MnCo3PbGa3 [R3], +2% (0001) biaxial strain | PET-OMat-S (machine-learned potential) (remark: doubtful: it relaxed to a cell whose proportions differ from the given one's by over 8%) | average volume per atom 15.1 A^3/atom
ordered Ba0.5Ca0.5Si2 [P2/m] | PBEsol | density of states N(E) averaged over approximately EF ± 0.2 eV 0.197 states/eV per atom
NbSi5C6 [P3m1] | GFN1-xTB (tight binding) | density of states N(E) averaged over approximately EF ± 0.4 eV 0.306 states/eV per atom
MoSTe, ultrathin sheet, uniaxial Δa/a0 = +2%, with a the shortest lattice vector | PBE (remark: doubtful) | E_vac − E_VBM 5.78 eV
hexagonal graphite (C), [1-100], [11-20] shear strain component = +3.38% | GFN1-xTB (tight binding) (remark: without LO-TO splitting) | top zone-centre optical mode 1516 1/cm; vs experimental value: unstrained C (graphite, P63/mmc): highest zone-centre phonon 1588 cm⁻¹ (E1u infrared-active mode, infrared spectroscopy)
half-Heusler VNiSb | SevenNet-l3i5 (machine-learned potential) | average volume per atom 17.1 A^3/atom
Ba2AlTaO6 [P4/mmm], on the lattice of Ba2FeTaO6 | PBEsol | nearest-neighbor distance averaged over all atoms 2.140 angstrom | ⟨d⟩ from the Al site to its 6 NNs 2.041 angstrom
magnetite (Fe3O4), uniaxially strained by +2.4% along [111] | PBE (remark: not the ground state) | net spin moment 1.95 μB/atom; vs experimental value: unstrained Fe3O4 (Fd-3m): saturation moment per atom 0.586 μB (approximate)